Task: estimate the HSE06 result for an O vacancy near the interface of amorphous SiO2 on amorphous InGaZnO4 (4.1 Å into the amorphous SiO2 from interface 1, at a site bonded to 2 Si) (remark: one site in one model; one charge is only metastable; not converged with the cell's size; this method missed its lab check).
Answer: +2/+1 trap level above the valence band edge of amorphous InGaZnO4 3.34 eV, conduction band minimum of amorphous InGaZnO4 minus the (+2/+1) charge transition level -0.71 eV, +2/+1 trap level above the valence band edge of amorphous SiO2 3.99 eV, conduction band minimum of amorphous SiO2 minus the (+2/+1) charge transition level 3.48 eV, +2/0 trap level above the valence band edge of amorphous InGaZnO4 3.02 eV and conduction band minimum of amorphous InGaZnO4 minus the (+2/0) charge transition level -0.39 eV

Q: What does r2SCAN give for an O vacancy with 2 neighboring O replaced by 2 N, near the a-Al2O3/a-InGaZnO4 interface (0.7 angstroms inside the InGaZnO4 (amorphous) from interface 2) (remark: one site in one model; a metastable level in HSE06; the glass itself may hold the carrier; the defect moves or rebonds away from this site; includes a wider rearrangement of the stack; the same calculation in HSE06 missed its lab check)?
A: The +2/+1 trap level above the valence band edge of amorphous InGaZnO4 is 0.67 eV and the +1/0 trap level above the valence band edge of amorphous InGaZnO4 is 1.25 eV.